DFT results

4H-SiC in P63mc, +4.5% biaxial strain in the (0001) plane, other dimensions held; HSE06@PBE; calculated band-gap energy 2.82 eV [observed: unstrained SiC (4H, P63mc): band gap 3.3 eV]